Computed values

With DFT (r2SCAN), we obtain for ZnSc<sub>3</sub>B<sub>4</sub> in P-6m2 a shear modulus of 55.1 GPa and an elastic modulus (E) of 145 GPa.

Calculations on MoNiP in Pnma with DFT (r2SCAN) yield a shear modulus of 77 GPa and an elastic modulus (E) of 209 GPa.

Calculations on Be<sub>3</sub>Eu<sub>4</sub>Si<sub>5</sub> in P-6m2 with DFT (r2SCAN) yield a shear modulus of 63.5 GPa and an elastic modulus (E) of 145 GPa.

With DFT (r2SCAN), we obtain for CeAgSi in P63mc a shear modulus of 45 GPa and an elastic modulus (E) of 114 GPa.

With r²SCAN+rVV10, we obtain for Al<sub>2</sub>O<sub>2</sub>ClF in P2<sub>1</sub>/m a shear modulus of 34 GPa and an elastic modulus (E) of 86 GPa.

Calculations on In<sub>5</sub>RhLa in P4/mmm with DFT (r2SCAN) yield a shear modulus of 41 GPa and an elastic modulus (E) of 104 GPa.

Calculations on Ti<sub>2</sub>Sr<sub>2</sub>Sb<sub>2</sub>OF<sub>2</sub> in I4/mmm with DFT (r2SCAN) yield a shear modulus of 44 GPa and an elastic modulus (E) of 108 GPa.

Calculations on Be<sub>3</sub>V<sub>2</sub>Ge in P6<sub>3</sub>/mmc with DFT (r2SCAN) yield a shear modulus of 152 GPa and an elastic modulus (E) of 354 GPa.

Calculations on Tl<sub>8</sub>RhY<sub>2</sub> in P4/mmm with DFT (r2SCAN) yield a shear modulus of 21.1 GPa and an elastic modulus (E) of 57 GPa.

With r²SCAN+rVV10, we obtain for K3Au3Bi2 in P-3m1 a shear modulus of 5 GPa and an elastic modulus (E) of 13 GPa.

Calculations on Zr2Cu in I4/mcm (no spin) with DFT (r2SCAN) yield a shear modulus of 9 GPa and an elastic modulus (E) of 25 GPa.

Calculations on Al<sub>2</sub>TeO<sub>6</sub> in P-31m with DFT (r2SCAN) yield a shear modulus of 178 GPa and an elastic modulus (E) of 431 GPa.

With DFT (r2SCAN), we obtain for hP12-WB2 in P63/mmc a shear modulus of 239.4 GPa and an elastic modulus (E) of 581 GPa.

With r²SCAN+rVV10, we obtain for PbBaRa in Pnma a shear modulus of 9.8 GPa and an elastic modulus (E) of 25.1 GPa.

Calculations on cobalt monoboride in Pnma with DFT (r2SCAN) yield a shear modulus of 165.1 GPa and an elastic modulus (E) of 424 GPa.

With DFT (r2SCAN), we obtain for Ni<sub>2</sub>YLu in Pmc2<sub>1</sub> a shear modulus of 27 GPa and an elastic modulus (E) of 75 GPa.

With DFT (r2SCAN), we obtain for Hg<sub>2</sub>GdNaO<sub>4</sub> in C2/c a shear modulus of 17 GPa and an elastic modulus (E) of 46 GPa.

With DFT (r2SCAN), we obtain for MgSiO<sub>4</sub>H<sub>2</sub> in Pm a shear modulus of 120 GPa and an elastic modulus (E) of 286 GPa.

Calculations on half-Heusler BiPtLu with DFT (r2SCAN) yield a shear modulus of 47 GPa and an elastic modulus (E) of 122 GPa.

Calculations on CdZr<sub>2</sub> in I4/mmm with DFT (r2SCAN) yield a shear modulus of 33 GPa and an elastic modulus (E) of 88 GPa.

With DFT (r2SCAN), we obtain for AlScCa<sub>2</sub>O<sub>5</sub> in Cc a shear modulus of 65 GPa and an elastic modulus (E) of 167 GPa.

With DFT (r2SCAN), we obtain for AuPdHf in P4/nmm a shear modulus of 65 GPa and an elastic modulus (E) of 174 GPa.

With r²SCAN+rVV10, we obtain for diamond cubic silicon a shear modulus of 68 GPa and an elastic modulus (E) of 166 GPa. Experimentally, it has a shear modulus of 66.2 GPa and a Young's modulus of 169 GPa (diamond, 298 K, in the (111) plane).

With DFT (PBE), we obtain for Er4Rh7Sn6 in Im-3m a shear modulus of 66.5 GPa and an elastic modulus (E) of 169 GPa.